DFT results

bare α-Al2O3(0001) slab, ordered monolayer of the carboxylic acid C9H18O2 (R-COOH → RCOO* + H*, R = octyl, H* on a surface anion), 2.56 molecules per nm², 1 per cell
functional: r2SCAN+rVV10 on rev-vdW-DF2 geometries
remark: not checked against measurements
energy change per molecule on reaction of the gas with the uncoated surface (negative if energy is released): -2.78 eV

pristine Cu(111), ordered monolayer of the phosphonic acid C18H39O3P (R-PO(OH)2 → RPO3* + H2, R = octadecyl), 4.55 molecules per nm², 1 per cell
functional: BEEF-vdW on rev-vdW-DF2 geometries
remark: not checked against measurements
energy change per molecule on reaction of the gas with the uncoated surface (negative if energy is released): -1.32 eV
WF of the uncoated surface: 4.98 eV